Simulation summary

PBEsol gives Ag1 B1 Ge1 O4 (#82) a volume per atom of 12 Å³ per atom. r²SCAN predicts that Ca2Y2AgAuSe2Te4 (Amm2) has an average electron effective mass of 0.85 m₀. PBEsol predicts that HfTaNbRu3 (P4mm) has a formation energy per atom of -0.4 eV/atom. HSE06 predicts that Hg1 S2 Te1 Zn2 (#44) has a calculated min. direct gap of 0.965 eV. r²SCAN predicts that S5 Sn4 (#87) (+1.2% biaxial strain in the (110) plane) has a lowest optical phonon frequency at Γ (imaginary shown as negative) of 38.61 cm^-1. PBEsol gives Cd4SSe2Te (I-42m) a volume per atom of 29 Å³ per atom. r²SCAN gives Al1 Cs1 S2 (#15) (+2.4% uniaxial strain along [010], other dimensions held) (remark: without LO-TO splitting) a maximum zone-center phonon frequency (no LO-TO splitting) of 524 cm^-1. vdW-DF-cx predicts that Sc2N (P63mc) has a volume per atom of 16 Å³ per atom. PET-OMAD-S (machine-learned potential) predicts that Au1 Cd1 Cu1 Ge1 Te4 (#82) has a GH of 15.68 GPa, a Hill Young's modulus EH of 42.64 GPa, an elastic stiffness coefficient c11 of 65.16 GPa, an elastic stiffness coefficient c12 of 45.44 GPa, an elastic stiffness coefficient c13 of 43.70 GPa and an elastic stiffness coefficient c33 of 60.43 GPa. r2SCAN+rVV10 gives Pb2 Pt1 S6 (#12) (remark: without LO-TO splitting) a maximum zone-center phonon frequency (no LO-TO splitting) of 336 cm^-1. PBEsol predicts that As2 Cr1 (#12) has a volume per atom of 15 Å³ per atom. PBEsol predicts that C2 Nb1 Ti1 W2 (#6) (remark: without LO-TO splitting) has a maximum zone-center phonon frequency (no LO-TO splitting) of 719 cm^-1. WC gives Al1 Au2 Ca1 Mg1 (#22) a calculated band gap Eg of 0.0 eV. HSE06 predicts that Ac3 Cs2 K1 Te6 (#12) (remark: doubtful) has an average electron effective mass of 0.48 m₀. LDA gives Nb1 O3 Pb1 (#221) a compression modulus of 211 GPa. r²SCAN gives Hf2 Mg3 Pd6 Zr1 (#71) a volume per atom of 17 Å³ per atom.